Si substituting for Ir at the metastable form of the coincidence interface of IrAl(110) with O-terminated α-quartz SiO2(0001), one solute atom per 1.27 nm², matched at 10:6 surface cells, rotated by 0°, SiO2 strained by 1.4% and -0.6% by RPBE (remark: not checked against measurements; an idealized interface, with no sites tried inside the SiO2; the partner has distorted; the clean interface may be only metastable) -> segregation energy from a substitutional site in bulk IrAl (negative if bound) (most stable site) -5.41 eV
Al substituting for Ir at the Σ3 (111)[11̄0] symmetric tilt grain boundary in IrAl with the CsCl structure, substituting on the most open Ir site, one antisite atom per 0.62 nm² by DFT-r2SCAN (remark: not checked against measurements) -> segregation energy from a substitutional site in bulk IrAl (negative if bound) -1.78 eV